Computed values

1. Mg2ScCu in I4/mmm, No. 139: r2SCAN meta-GGA volume 19.5 Å³ per atom
2. CaCu2O3 in Pmmn, No. 59, Pd(Ca) center, on 1 of 8 sublattice sites: r2SCAN meta-GGA lattice constant a 4.078 Å, lattice constant b 9.985 Å, lattice constant c 3.530 Å, mean distance from the doped site to its 6 nearest neighbours 2.240 Å, change in volume per atom -1.487 %
3. Ir3Co11 in P-6m2: rVV10 (remark: doubtful: it includes the strain energy of another functional's geometry) formation energy 0.11 eV per atom
4. V4InC2Sb in P-6m2, No. 187, Ta(V) center (site 2 of 2), on 1 of 16 sublattice sites: HSE12 density of states within about 0.4 eV of the Fermi level 0.392 states/eV per atom
5. Ti2GeN in P63/mmc: r2SCAN meta-GGA density of states within about 0.4 eV of the Fermi level 0.505 states/eV per atom
6. Ba2Pd4Sn3Bi in C222, No. 21, Pb(Sn) center (5-fold site), on 1 of 9 sublattice sites: mBEEF density of states within about 0.4 eV of the Fermi level 0.480 states/eV per atom
7. La5SnTe4 (110) surface in I4/m, No. 87, 14.4-Å-thick slab: r2SCAN meta-GGA mean distance to the nearest neighbour 3.170 Å, distance between the film's outermost nuclei 13.35 Å, shortest distance between two atoms 3.062 Å
8. KSrRhH6 (110) surface in F-43m, No. 216, 5.4-Å-thick slab: r2SCAN meta-GGA ionization energy 5.02 eV
9. LaYIrZn in F-43m, No. 216, Gd(La) center, on 1 of 8 sublattice sites: GGA-PBEsol density of states within about 0.4 eV of the Fermi level 0.594 states/eV per atom, spin polarisation near the Fermi level -0.73 %, net spin moment of the cell 7.086 μB, largest spin moment on one atom 6.998 μB
10. ZrInSb2 (010) surface in Amm2, No. 38, 5.9-Å-thick slab: SCAN+rVV10 (remark: doubtful: it includes the strain energy of another functional's geometry) surface energy 1.17 J/m²
11. magnesium sulphide in Pmmn, No. 59, Bi(Mg) center (site 2 of 2), on 1 of 24 sublattice sites: r2SCAN meta-GGA substitution energy 3.93 eV
12. BaGa2Si2 in Cmcm, No. 63: MACE-MPA-0 (machine-learned potential) lowest optical phonon at the zone centre (negative if imaginary) 61.97 cm⁻¹
13. MgZr4InC2 in P-6m2, No. 187, Sn(In) center, on 1 of 4 sublattice sites: GGA-PBEsol substitution energy -0.59 eV
14. La3ScZn4 (110) surface in P4/mmm, No. 123, 7.4-Å-thick slab: HSE06 hybrid DFT (remark: doubtful: it includes the strain energy of another functional's geometry) surface energy 0.85 J/m²
15. Sr8BiSb5 in I-4, No. 82, neutral Bi(Sb) center (site 1 of 2), 28-atom host supercell: OFR2 density of states within about 0.4 eV of the Fermi level 0.765 states/eV per atom
16. NiAl2 in I4/mmm: mBEEF density of states within about 0.2 eV of the Fermi level 0.379 states/eV per atom